## TeMoO6 (No. 127)
HSEsol results
theoretical bandgap: 1.3 eV